Computed values

Ag20Bi3F32Rh (I-42m)
functional: r2SCAN meta-GGA
remark: the magnetic order is undecided
largest atomic magnetic moment: 2.63 μB
μ0M: 0.06 T
E(lowest non-FM order) − E(FM): 0.0 meV per magnetic atom